Computed values

PBE gives PdCdHgAl [Pm] (remark: doubtful: it includes the strain energy of another functional's geometry) an energy of mixing from PdCd2Al and PdHg2Al in the Pm structure of -6.888 meV/atom.